DFT results

crystal, case, method, remark, ⟨d⟩ of the stretching bonds [Å]
otherwise uncovered (001) face of silicon in its 2×1 reconstruction, "band of the Si-Si stretch of SiH2 bonded to two Si (mixed with the motion of the slab's own bonds; the higher in wavenumber of 2 such; one mode per cell) at the reacting site before the step SiH2* → Si* + H2(g) (bridging the two atoms of one dimer (Si and Si)), A_cell = 2.4 nm²", rev-vdW-DF2, -, 2.337
amorphous SiO2 with 4.1 Si-CH3 per nm², "band of the antisymmetric C-H stretch of CH3 bonded to Si (11 modes per cell), A_cell = 1.5 nm²", DFT-PBEsol, "one small patch, and a learned potential made the glass", 1.101